| Crystal | Case | Method | Remark | Si-Si bond length (min) [angstrom] | Longest Si–Si bond [angstrom] | Interatomic distance of the Si-O bond (substrate to adsorbate) [angstrom] |
|---|---|---|---|---|---|---|
| OH/H-terminated Si(100)-(2×1) (one of each per dimer, all OH on the same side of the dimer row) | surface Si atom (bonded to 3 Si, and to O of the adsorbate; 1.5 Å below the adsorbate-free surface's top heavy atom) beside reacted acetone (turned into C3H7O (with H from the slab, on Si)), coverage = 0.85/nm2 | r2SCAN+rVV10 | other products may be lower | 2.37 | 2.41 | 1.65 |